Simulation summary

| Formula | Space group | System | Theory | Remark | Formation enthalpy [eV] |
|---|---|---|---|---|---|
| TiSnPtS6 | Cm | neutral S vacancy (next to 2 Pt and 1 Ti), 27-atom cell, from the pure elements | hybrid DFT (HSE06) | doubtful: it includes the strain energy of another functional's geometry | 1.66 |
| Ge₇Si₃C₄ | Cm | neutral Ge-on-Si antisite (Ge_Si) (next to 3 Ge and 1 Si), 42-atom cell, μi = μi(pure element) | r2SCAN+D3(BJ) | - | 0.22 |
| LaTa₂Ir₂ | I4/mmm | neutral La vacancy defect (Vac_La), 25-atom cell, μi = μi(pure element) | DFT (PBEsol) | - | 4.17 |
| Ta₂NbFe₉ | R3̄m | neutral Fe vacancy defect (Vac_Fe) (site 2 of 3), 36-atom cell, μi = μi(pure element) | DFT (PBEsol) | - | 1.99 |